Simulation summary

Formula, Space group, System, Functional, Remark, Result
WSi2, I4/mmm, "randomly placed Ge atoms on Si sites, 12.2 per 100 lattice sites, or 18% of the Si sites, atoms at rest, averaged over directions", LDA + Kubo-Greenwood on PBEsol geometries, "not checked against measurements; the extrapolation to zero broadening is over 20% unsure; the cells have too few levels near the Fermi level for a sure extrapolation; unreliable and perhaps mostly an artifact, as the method gives even the perfect crystal a sizable resistivity; the host has few or slow carriers, so it may be off severalfold", residual resistivity 3.1 μΩ cm; residual resistivity per defect concentration 0.25 μΩ cm per % of sites
InP, F4̄3m, "S replacing P at the coherent twin interface with (111) twin plane, rotation twin, q = +1, ΔE = E(defect at twin) − E(defect in bulk on the polar fault's lower-energy side)", r2SCAN (VASP), not checked against measurements; uncertain by about 0.005 eV from the potential step across the fault, "site energy (1.3 Å from the fault's middle towards the cation face, in hexagonal stacking) -0.011 eV; site energy (2.1 Å from the fault's middle towards the anion face, in cubic stacking) 0.014 eV; site energy (4.7 Å from the fault's middle towards the cation face, in cubic stacking) 0.001 eV; site energy (5.6 Å from the fault's middle towards the anion face, in cubic stacking) 0.015 eV"
gaseous Co(dmp)2, -, dmp: 3-dimethylaminopropyl, PBE0-D3(BJ), a ground state's spin is unsure, energy of the quartet relative to the doublet -7.1 kJ/mol
an adlayer of Al(CH3) on Ru(10-15), -, 1.35 nm² cell, rev-vdW-DF2, "a forced packing, past saturation", work function (12.6 per nm²) 4.41 eV